{"formula": "amorphous InGaZnO4 of low density (4.75 g/cm³)", "case": "O atom (bonded to 1 Ga and 2 Zn; 2.79 Å from the defect) at interstitial H (charge -1; as H on metal; nearest metals Ga at 1.6 Å, Zn at 2.4 Å, Ga at 3.3 Å, Zn at 3.4 Å and Zn at 3.5 Å)", "xc": "HSE06 on r2SCAN geometries", "remark": "such values missed their lab check; a learned potential made the glass; usually not the lowest form at this charge", "quadrupole coupling C_Q of ¹⁷O [MHz]": 4.23}